First-principles data

Calculations on the reaction O3* → O2* + O* on Ir(111) precovered with 7.8 CO per nm² (1.03 nm² cell) with RPBE//rev-vdW-DF2 (remark: the layer rearranges into a higher form than its reference, and a lower one may exist; no saddle, as the path falls straight to the products) yield an E_max(proposed path) − E(separately adsorbed products) of 1.92 eV and a peak energy of the proposed reaction pathway with respect to the gaseous reactant of -0.94 eV.
Calculations on the Rh(211) surface step O₃(a) → O₂(a) + O(a) (1.7 MeCp/nm² preadsorbed) (1.78 nm² cell) with RPBE//rev-vdW-DF2 (remark: the layer rearranges into a lower form than its reference; it may split as it lands; the layer has a lower arrangement that the search missed; no saddle was found on the path) yield an E_max(proposed path) − E(separately adsorbed products) of 2.79 eV.
Calculations on the surface reaction Si₃H₈_ad → SiH₃SiH₂SiH₂_ad + H_ad on Si-terminated NbSi₂(10-12) in the presence of 9.1 coadsorbed Cl per nm² (1.53 nm² cell) with r2SCAN+rVV10//rev-vdW-DF2 (remark: the same calculation in rev-vdW-DF2 missed its lab check on clean surfaces' barriers; the surface itself rearranges; the layer rearranges into a lower form than its reference; the layer rearranges into a higher form than its reference, and a lower one may exist; the layer has a lower arrangement that the search missed; the search may have missed a lower arrangement of the layer; may include a further rebuilding of the surface; the barrier may be far too high, as the top wasn't joined to the reactant; getting through the layer probably has a higher barrier; no saddle, as the path falls straight to the products; further bonds break past the saddle) yield an E_max(proposed path) − E(separately adsorbed products) of 1.48 eV.
With optB88-vdW//rev-vdW-DF2, we obtain for the reaction SiH4* → SiH3* + H* on Si-terminated MnP-type RhSi(011) (axes b < a < c) precovered with 4.4 PF3 per nm² (1.58 nm² cell) (remark: the same calculation in rev-vdW-DF2 missed its lab check on clean surfaces' barriers; no saddle was found on the path) an E_max(proposed path) − E(separately adsorbed products) of 0.37 eV.
Calculations on dissociation of adsorbed Si₃H₈ into adsorbed SiH₃SiH₂ and SiH₃ on the Si-terminated (112) surface of tetragonal MoSi₂ carrying 14.5 F atoms per nm² (1.24 nm² cell) with optB88-vdW//rev-vdW-DF2 (remark: the same calculation in rev-vdW-DF2 missed its lab check on clean surfaces' barriers; the surface itself rearranges; the layer rearranges into a higher form than its reference, and a lower one may exist; an adsorbed state may be short-lived; the layer has a lower arrangement that the search missed; counts from the reactant's rearranged layer; may include a further rebuilding of the surface; no saddle, and the path may rise further) yield an E_max(proposed path) − E(separately adsorbed products) of 1.95 eV.
Calculations on the reaction SiH2I2* → SiH2I* + I* on Si-terminated C54-TiSi2(111) precovered with 3.9 (Cp) per nm² (1.82 nm² cell) with RPBE//rev-vdW-DF2 (remark: the surface itself rearranges; the layer has a lower arrangement that the search missed; the barrier may be far too high, as the top wasn't joined to the reactant; no saddle, as the path falls straight to the products) yield an E_max(proposed path) − E(separately adsorbed products) of 1.31 eV.